PBE0-D3(BJ)/SMD//B3LYP-D4 run on aqueous Si–O hydrolysis (cluster: SiF3-OSi(OH)2F, model for: SiO2, reagent: H2O, assisting species: H3PO4), associative pathway, 3 additional explicit waters, etchant concentration 1 mol/L (remark: this method missed its lab check; the change with temperature is unreliable; rough, as its top isn't a saddle) finished: log10 of the per-bond transition state theory rate in s⁻¹ at 80 °C in 1 M etchant = 5.4, log10 of the per-bond transition state theory rate in s⁻¹ at 160 °C in 1 M etchant = 4.6
r2SCAN-D4/SMD//B3LYP-D4 run on aqueous reaction of H3PO4 with Si(NH2)3–NHSiH3 (a molecular model of silicon nitride) to cleave the Si–N linkage, associative pathway, 3 additional explicit waters, etchant concentration 1 mol/L (remark: this method missed its lab check; the change with temperature is unreliable; probably overstates the barrier, as another protonated group would leave first; ωB97M-V's Si-N barriers are far below those from measured etch rates) finished: log10 of the per-bond transition state theory rate in s⁻¹ at 80 °C in 1 M etchant = 6.3, log10 of the per-bond transition state theory rate in s⁻¹ at 160 °C in 1 M etchant = 7.5